Relaxed structures from a DFT study of these cases:
- a regular Si-Si bond with added H and F near the interface of nitrided SiO2 on Si(001)
- a regular Si-Si bond near the interface of nitrided SiO2 on Si(001)

They can include metastable forms and reference structures, such as a clean host or a free molecule. Learned potentials proposed many of the starting structures, and made any amorphous part.

A periodic cell (FH6N9O79Si169), relaxed in r2SCAN:
264
Lattice="12.1738 0 0 0 12.1738 0 0.1774 0.0424 29.7856" pbc="T T T"
O 0.735 5.764 0.138
O 4.852 9.844 0.175
O 7.205 2.587 0.308
Si 10.687 11.719 0.341
Si 1.601 0.285 0.374
Si 8.754 3.044 0.557
O 1.279 3.405 0.643
Si 4.022 5.381 0.554
Si 10.76 7.874 0.601
Si 6.349 10.362 0.618
Si 5.771 1.91 0.67
Si 8.478 6.992 0.732
Si 3.406 9.276 0.729
Si 0.065 6.335 1.565
Si 9.781 1.258 1.738
Si 1.401 2.206 1.752
Si 10.933 9.871 1.812
Si 4.845 3.662 1.904
Si 8.602 4.96 1.887
Si 3.746 7.287 1.879
Si 7.338 8.641 1.907
Si 6.092 0.035 2.007
Si 2.407 10.933 1.972
Si 11.632 1.841 3.104
Si 10.549 5.437 3.093
Si 1.829 6.754 3.128
Si 8.016 0.616 3.22
Si 6.728 4.322 3.199
Si 5.546 7.917 3.246
Si 9.154 9.283 3.248
Si 3.069 2.971 3.253
Si 0.583 10.3 3.251
Si 4.228 11.641 3.303
Si 9.844 7.325 4.447
Si 12.197 0.026 4.532
Si 7.367 2.475 4.535
Si 11.044 3.647 4.526
Si 2.42 4.883 4.49
Si 6.137 6.104 4.603
Si 1.239 8.505 4.59
Si 4.885 9.759 4.572
Si 3.689 1.247 4.689
Si 8.566 11.027 4.661
Si 5.562 1.861 5.949
Si 9.195 3.08 5.892
Si 0.65 4.278 5.915
Si 4.259 5.489 5.885
Si 8.015 6.721 5.871
Si 11.587 7.918 5.921
Si 3.074 9.135 5.931
Si 6.71 10.381 5.941
Si 1.824 0.625 5.953
Si 10.415 11.614 5.961
Si 6.128 0.026 7.308
Si 9.791 1.27 7.288
Si 1.249 2.471 7.296
Si 4.904 3.689 7.277
Si 8.588 4.907 7.265
Si 12.203 6.101 7.278
Si 3.68 7.303 7.28
Si 7.362 8.535 7.254
Si 11.004 9.755 7.286
Si 2.46 10.963 7.284
Si 7.97 0.632 8.639
Si 3.084 3.069 8.648
Si 6.738 4.311 8.622
Si 1.852 6.708 8.645
Si 5.528 7.919 8.618
Si 9.168 9.152 8.636
Si 4.286 11.585 8.641
Si 11.604 1.875 8.657
Si 10.393 5.514 8.651
Si 0.654 10.348 8.65
Si 12.222 0.021 9.978
Si 3.674 1.233 9.996
Si 7.354 2.469 9.967
Si 11.011 3.704 10.012
Si 2.484 4.901 10.02
Si 6.133 6.121 10.014
Si 9.769 7.335 10.017
Si 1.248 8.526 10.018
Si 4.896 9.744 9.985
Si 8.564 10.974 9.997
Si 5.519 1.857 11.306
Si 9.173 3.099 11.333
Si 6.721 10.36 11.337
Si 10.409 11.579 11.331
Si 1.856 0.61 11.366
Si 0.666 4.282 11.384
Si 4.299 5.553 11.39
Si 7.951 6.714 11.392
Si 11.591 7.945 11.383
Si 3.074 9.131 11.374
Si 9.821 1.262 12.629
Si 6.087 0.025 12.66
Si 1.285 2.435 12.732
Si 4.952 3.691 12.661
Si 12.215 6.115 12.726
Si 7.315 8.549 12.729
Si 10.987 9.785 12.744
Si 2.425 10.939 12.733
Si 8.565 4.876 12.755
Si 3.689 7.369 12.814
Si 7.969 0.672 13.901
Si 3.172 3.054 14.017
Si 4.259 11.563 14.041
Si 11.622 1.78 14.064
Si 6.71 4.285 14.101
Si 10.426 5.455 14.09
Si 1.818 6.728 14.139
Si 9.143 9.172 14.06
Si 5.532 8.005 14.183
Si 0.622 10.326 14.167
Si 8.471 11.071 15.298
Si 3.737 1.227 15.384
Si 7.324 2.381 15.362
Si 11.094 3.6 15.44
Si 2.528 4.843 15.367
Si 9.77 7.315 15.362
Si 6.141 6.112 15.491
Si 12.203 12.163 15.52
Si 1.172 8.508 15.595
Si 4.93 9.894 15.563
F 8.612 4.848 16.506
Si 9.095 3.283 16.602
Si 1.851 0.9 16.742
Si 5.717 1.276 16.657
Si 0.892 3.868 16.709
Si 4.166 5.833 16.725
Si 7.912 7.032 16.728
Si 6.587 11.22 16.726
Si 10.157 11.885 16.673
H 9.765 1.168 16.835
Si 3.165 8.892 16.816
Si 11.373 8.048 16.883
H 10.813 9.425 16.931
O 3.677 7.358 17.05
O 7.252 8.559 17.028
O 1.367 2.389 17.271
H 5.542 1.847 18.018
O 0.712 4.868 17.979
O 2.309 12.142 18.016
O 9.102 3.233 18.233
O 4.223 5.162 18.217
N 9.945 11.211 18.274
O 0.405 10.449 18.416
N 7.151 10.82 18.394
Si 7.022 9.112 18.548
N 2.993 9.483 18.462
Si 1.943 10.788 18.837
Si 8.391 6.702 19.016
O 5.545 8.715 19.032
Si 8.474 11.637 19.123
O 8.234 1.071 19.295
Si 11.181 7.437 19.256
Si 11.196 10.525 19.258
O 7.146 5.801 19.514
O 8.097 8.284 19.459
Si 8.401 2.662 19.569
Si 0.834 5.202 19.555
Si 4.053 8.725 19.622
Si 3.805 5.576 19.736
N 9.929 6.19 19.682
O 0.423 6.77 19.735
O 6.916 3.25 19.915
O 3.696 7.178 19.962
O 2.339 4.956 20.085
N 10.971 8.976 20.092
O 11.87 4.33 20.31
O 1.959 11.038 20.432
O 11.317 11.678 20.414
Si 6.549 4.712 20.538
O 8.744 11.136 20.648
Si 10.35 4.782 20.722
O 4.95 4.904 20.67
N 9.398 3.269 20.855
O 4.033 9.611 20.986
Si 10.075 11.647 21.46
Si 2.913 10.578 21.654
Si 10.738 8.976 21.826
O 7.337 4.999 21.93
O 9.825 0.866 22.146
O 10.474 5.327 22.266
O 9.432 8.148 22.284
O 3.479 11.944 22.302
Si 9.319 2.376 22.363
O 10.48 10.461 22.455
O 12.046 8.443 22.622
O 2.158 9.718 22.781
O 5.842 0.507 23.1
O 7.85 2.229 23.074
O 10.393 2.991 23.385
Si 7.039 5.635 23.385
O 5.443 5.496 23.474
O 7.403 7.205 23.55
Si 4.301 0.321 23.566
O 0.422 4.442 23.612
Si 10.988 4.481 23.554
Si 0.952 9.098 23.638
Si 8.721 8.14 23.751
Si 6.98 1.218 24.014
O 2.894 5.236 24.014
O 3.847 1.776 24.158
O 8.379 9.63 24.319
O 7.796 4.772 24.531
O 7.906 0.055 24.595
Si 4.369 5.421 24.646
O 1.453 7.909 24.611
O 0.363 10.259 24.583
Si 1.568 4.637 24.722
H 9.616 7.494 24.704
O 4.137 11.4 24.749
O 10.375 5.032 24.941
O 10.279 11.431 25.099
Si 8.724 10.975 25.17
O 6.173 1.947 25.26
Si 4.616 2.454 25.448
O 4.653 4.077 25.508
O 4.518 6.786 25.502
O 1.869 3.288 25.552
Si 8.967 4.631 25.648
Si 11.655 10.908 25.755
O 1.089 5.646 25.868
O 5.347 9.39 25.889
Si 0.898 7.221 25.967
Si 4.342 10.649 26.148
O 11.5 7.449 26.219
O 9.036 3.129 26.252
Si 5.257 7.863 26.463
O 0.346 12.052 26.494
O 2.962 9.995 26.716
O 8.356 10.741 26.725
O 6.736 7.365 26.797
N 3.756 2.037 26.904
O 8.694 5.637 26.861
O 11.256 9.88 26.93
Si 2.275 2.928 27.081
O 1.69 7.764 27.251
O 9.213 8.183 27.26
Si 10.81 8.395 27.328
O 4.838 11.739 27.258
O 10.782 1.48 27.479
Si 8.138 7.003 27.49
Si 9.378 2.257 27.584
O 1.137 2.022 27.743
Si 2.858 8.733 27.74
Si 12.23 0.841 27.767
H 7.251 1.332 27.772
O 4.29 7.955 27.765
N 8.217 1.038 27.85
Si 4.195 0.839 28.053
O 2.328 4.243 28.053
Si 8.429 11.541 28.131
O 9.522 3.306 28.831
O 11.343 8.07 28.804
O 9.848 11.325 28.907
O 2.932 0.407 28.976
O 5.332 1.475 29.013
O 7.28 10.85 29.035
O 7.919 6.79 29.064
H 5.106 5.624 29.179
O 2.55 9.187 29.245
N 0.199 0.104 29.35
Si 2.081 4.697 29.609

A periodic cell (FH6N9O79Si169), relaxed in HSE06:
264
Lattice="12.1738 0 0 0 12.1738 0 0.1774 0.0424 29.7856" pbc="T T T"
O 0.736 5.752 0.162
O 4.876 9.835 0.192
O 7.215 2.589 0.337
Si 10.701 11.733 0.348
Si 1.611 0.296 0.381
Si 8.761 3.048 0.574
Si 4.021 5.378 0.577
Si 10.768 7.88 0.62
Si 6.367 10.365 0.63
Si 5.779 1.914 0.682
O 1.286 3.399 0.665
Si 3.426 9.274 0.734
Si 8.496 6.99 0.751
Si 0.071 6.336 1.581
Si 9.792 1.263 1.751
Si 1.409 2.204 1.773
Si 10.942 9.882 1.819
Si 4.855 3.664 1.919
Si 8.612 4.961 1.906
Si 3.753 7.289 1.894
Si 7.35 8.641 1.917
Si 6.1 0.037 2.018
Si 2.419 10.934 1.969
Si 11.64 1.843 3.118
Si 10.559 5.441 3.105
Si 1.836 6.759 3.139
Si 8.025 0.618 3.227
Si 6.736 4.324 3.211
Si 3.08 2.971 3.265
Si 5.557 7.918 3.254
Si 9.165 9.288 3.253
Si 0.596 10.304 3.253
Si 4.234 11.643 3.308
Si 9.854 7.33 4.449
Si 0.034 0.026 4.537
Si 7.378 2.475 4.54
Si 11.056 3.65 4.535
Si 2.43 4.886 4.495
Si 6.147 6.107 4.61
Si 1.248 8.51 4.595
Si 4.894 9.761 4.573
Si 3.699 1.247 4.697
Si 8.575 11.03 4.666
Si 9.205 3.083 5.894
Si 0.663 4.28 5.919
Si 4.269 5.491 5.887
Si 8.027 6.725 5.871
Si 11.596 7.922 5.922
Si 3.084 9.137 5.931
Si 6.719 10.383 5.942
Si 1.833 0.625 5.957
Si 5.573 1.861 5.952
Si 10.426 11.616 5.962
Si 6.139 0.027 7.308
Si 9.803 1.272 7.286
Si 1.261 2.472 7.296
Si 4.914 3.691 7.275
Si 8.598 4.91 7.263
Si 12.214 6.104 7.276
Si 3.69 7.305 7.279
Si 7.372 8.537 7.251
Si 11.014 9.757 7.285
Si 2.471 10.963 7.283
Si 7.982 0.633 8.634
Si 3.095 3.071 8.645
Si 6.748 4.313 8.617
Si 10.404 5.516 8.646
Si 1.863 6.71 8.64
Si 5.539 7.92 8.613
Si 9.177 9.154 8.632
Si 0.665 10.349 8.646
Si 4.297 11.585 8.637
Si 11.615 1.877 8.654
Si 0.061 0.023 9.97
Si 3.686 1.234 9.989
Si 7.366 2.471 9.958
Si 11.023 3.707 10.005
Si 2.494 4.902 10.013
Si 6.142 6.122 10.007
Si 9.779 7.336 10.009
Si 1.26 8.527 10.01
Si 4.907 9.745 9.978
Si 8.576 10.975 9.989
Si 5.532 1.857 11.296
Si 9.184 3.102 11.321
Si 6.733 10.362 11.326
Si 10.422 11.578 11.318
Si 1.868 0.611 11.356
Si 0.677 4.284 11.376
Si 4.309 5.554 11.38
Si 7.961 6.715 11.381
Si 11.602 7.946 11.37
Si 3.086 9.13 11.363
Si 6.1 0.025 12.648
Si 9.835 1.263 12.61
Si 4.963 3.692 12.646
Si 1.297 2.437 12.719
Si 8.577 4.878 12.743
Si 12.225 6.118 12.714
Si 7.326 8.55 12.713
Si 11 9.785 12.728
Si 2.438 10.938 12.718
Si 3.699 7.369 12.802
Si 7.986 0.671 13.882
Si 11.633 1.78 14.044
Si 3.186 3.054 14.002
Si 9.156 9.17 14.041
Si 4.272 11.561 14.024
Si 6.721 4.285 14.085
Si 10.437 5.459 14.077
Si 1.827 6.731 14.125
Si 0.637 10.325 14.148
Si 5.545 8.005 14.166
Si 7.337 2.379 15.339
Si 2.537 4.844 15.346
Si 8.492 11.069 15.273
Si 3.75 1.223 15.363
Si 11.104 3.599 15.418
Si 9.78 7.319 15.35
Si 6.153 6.113 15.471
Si 4.946 9.891 15.543
Si 12.219 12.163 15.494
Si 1.183 8.512 15.58
F 8.621 4.854 16.48
Si 5.735 1.264 16.625
Si 9.103 3.29 16.579
Si 10.177 11.887 16.647
Si 1.863 0.898 16.72
Si 0.903 3.863 16.685
Si 4.175 5.84 16.699
Si 7.92 7.029 16.713
Si 6.609 11.211 16.694
H 9.785 1.169 16.802
Si 3.179 8.897 16.8
Si 11.38 8.068 16.864
H 10.825 9.449 16.904
O 3.689 7.364 17.017
O 7.248 8.549 17.014
O 1.376 2.384 17.239
H 5.559 1.833 17.987
O 0.72 4.858 17.954
O 2.314 12.14 17.992
O 9.108 3.233 18.206
O 4.232 5.17 18.19
N 9.967 11.222 18.249
N 3.008 9.487 18.445
O 0.422 10.44 18.409
N 7.178 10.822 18.359
Si 7.034 9.117 18.529
Si 1.958 10.792 18.824
Si 8.402 6.705 19.003
O 5.558 8.748 19.031
Si 8.493 11.646 19.09
Si 11.185 7.444 19.236
Si 11.207 10.525 19.237
O 8.25 1.079 19.268
O 8.103 8.283 19.437
Si 8.413 2.668 19.545
Si 0.842 5.206 19.525
O 7.169 5.798 19.51
Si 4.065 8.732 19.61
Si 3.817 5.582 19.708
N 9.941 6.197 19.665
O 0.429 6.772 19.695
O 6.929 3.253 19.897
O 3.72 7.182 19.933
O 2.348 4.971 20.053
N 10.974 8.979 20.074
O 11.88 4.338 20.284
O 1.984 11.051 20.415
O 11.335 11.677 20.391
Si 6.559 4.711 20.524
O 4.96 4.905 20.639
O 8.762 11.149 20.614
Si 10.364 4.788 20.703
N 9.406 3.281 20.833
O 4.028 9.6 20.982
Si 10.089 11.658 21.427
Si 2.917 10.577 21.646
Si 10.736 8.991 21.808
O 7.329 4.993 21.924
O 9.846 0.88 22.103
O 10.498 5.322 22.248
Si 9.332 2.381 22.338
O 9.432 8.171 22.276
O 3.489 11.931 22.308
O 10.48 10.477 22.428
O 12.04 8.465 22.61
O 2.147 9.725 22.768
O 5.846 0.513 23.088
O 7.869 2.215 23.058
O 10.405 2.991 23.362
Si 7.041 5.638 23.376
Si 10.995 4.479 23.543
O 5.446 5.516 23.464
O 7.422 7.203 23.539
Si 4.312 0.312 23.568
O 0.427 4.445 23.629
Si 0.941 9.117 23.63
Si 8.727 8.152 23.743
Si 6.987 1.219 24
O 2.9 5.253 24.017
O 3.849 1.759 24.166
O 8.374 9.633 24.326
O 7.791 4.773 24.523
O 7.9 0.053 24.591
Si 4.379 5.428 24.64
O 1.423 7.929 24.61
O 0.359 10.282 24.572
Si 1.579 4.652 24.729
H 9.632 7.514 24.691
O 4.169 11.391 24.751
O 10.362 5.029 24.919
O 10.271 11.426 25.098
O 6.178 1.951 25.238
Si 8.717 10.978 25.175
Si 4.623 2.455 25.44
O 4.663 4.075 25.483
O 4.545 6.782 25.506
O 1.89 3.31 25.562
Si 8.962 4.635 25.64
Si 11.647 10.909 25.752
O 1.108 5.666 25.87
O 5.354 9.389 25.914
Si 0.891 7.235 25.971
O 11.494 7.43 26.244
Si 4.356 10.654 26.159
O 9.042 3.145 26.267
Si 5.26 7.861 26.478
O 0.325 12.049 26.506
O 2.978 10.006 26.726
O 8.357 10.762 26.733
O 8.685 5.648 26.845
O 6.731 7.371 26.843
N 3.775 2.054 26.908
O 11.255 9.865 26.912
Si 2.289 2.936 27.087
O 1.679 7.798 27.247
O 9.213 8.182 27.267
Si 10.808 8.391 27.338
O 4.837 11.754 27.263
O 10.796 1.511 27.495
Si 8.143 7.001 27.505
Si 9.388 2.275 27.598
O 1.154 2.014 27.725
Si 2.861 8.743 27.742
Si 12.234 0.85 27.772
H 7.268 1.347 27.791
O 4.276 7.944 27.763
N 8.232 1.053 27.864
Si 4.205 0.857 28.061
O 2.33 4.234 28.078
Si 8.444 11.556 28.141
O 11.33 8.086 28.82
O 9.524 3.316 28.85
O 9.866 11.345 28.912
O 2.945 0.437 28.99
O 5.342 1.487 29.024
O 7.958 6.773 29.078
O 7.307 10.864 29.059
H 5.1 5.627 29.201
O 2.572 9.19 29.252
N 0.209 0.122 29.358
Si 2.081 4.689 29.631
